Simulation summary

r2SCAN gives SrAu2O4 in I4_1/a a thermal pressure at 300 K (a) of 2.6 MPa/K, a thermal pressure at 300 K (b) of 2.6 MPa/K and a thermal pressure at 300 K (c) of 3.0 MPa/K.

HSE06 + SOC predicts that CB electrons in LiGa(NH2)4 in P2_1 has a highest power factor over relaxation time (300 K) of 2.9 ×10¹⁰ W/(m K² s), a highest power factor over relaxation time (600 K) of 7.9 ×10¹⁰ W/(m K² s) and a highest power factor over relaxation time (900 K) of 14 ×10¹⁰ W/(m K² s).

r²SCAN+rVV10 and r²SCAN predicts that AGSe in P-4m2 (remark: signs depend on the cell's orientation) has a piezoelectric stress coefficient (e15) of -0.13 C/m² and a piezoelectric stress coefficient (e31) of -0.10 C/m².

r2SCAN predicts that IrSbS in Pca2_1 has a mean phonon frequency (Ir) of 148 cm-1, a mean phonon frequency (Sb) of 178 cm-1 and a mean phonon frequency (S) of 313 cm-1.